Computed values

- Cu2FeSiSe4 (space group Fmm2, No. 42): OFR2 maximum local spin moment 3.123 Bohr magnetons
- Ba2IrNiO6 (space group Fm-3m): HISS maximum local spin moment 1.806 Bohr magnetons
- RbNiPF6 (space group P3, No. 143): r2SCAN+rVV10 maximum local spin moment 1.670 Bohr magnetons
- copper trifluoride (space group C2/m, No. 12), (001) in-plane biaxial strain of -0.8%: mTASK maximum local spin moment 1.117 Bohr magnetons
- NiSnF6 (space group R-3, No. 148), pressure: 10 GPa: r2SCAN meta-GGA maximum local spin moment 1.754 Bohr magnetons
- La2Mn2O3S2 (space group I4/mmm), on the lattice of La2Fe2O3S2: r2SCAN meta-GGA maximum local spin moment 4.137 Bohr magnetons
- ScVO2Cl2 (space group Pmm2, No. 25): HSE12 maximum local spin moment 1.679 Bohr magnetons
- vanadium(III) oxide bromide (space group Pmmn, No. 59): r2SCAN+D3(BJ) (remark: doubtful: two programs disagree under rVV10) maximum local spin moment 1.645 Bohr magnetons
- TiWS2Te2 (space group P-6m2, No. 187), -1% strain applied along the [11-20] axis: rVV10 maximum local spin moment 0.126 Bohr magnetons, strain energy per atom 0.593 meV atom⁻¹, uniaxial tensile stress (negative in compression) -0.498 GPa
- Rb2RuClBr5 (space group I4mm, No. 107): mBEEF (remark: doubtful: the cell isn't fully relaxed) maximum local spin moment 1.592 Bohr magnetons
- caesium hexafluoroosmate(V) (space group R-3m, No. 166), under +1.2% shear between [1-100] and [11-20]: HSE12s maximum local spin moment 1.772 Bohr magnetons, strain energy per atom 0.060 meV atom⁻¹, stress in shear 0.085 GPa
- CuMn2As2O8 (space group P-1, No. 2): LDA+U (remark: doubtful) maximum local spin moment 4.491 Bohr magnetons